When GaAs (F-43m) with F on 6.25% of the As sites (1.4×10²¹ cm⁻³) (periodic array of neutral dopants, at the undoped r2SCAN lattice, a competing form, site symmetry 3m) is calculated with r2SCAN (remark: not checked against measurements), the ΔE vs. the preferred mm2-site-symmetry configuration is 0.58 eV, the average first-shell distance around fluorine is 2.424 Å, the shortest distance from F to an atom in its first coordination shell is 2.248 Å, the longest F nearest-neighbor bond length is 2.951 Å and the shift of F away from its nominal lattice site is 0.94 Å.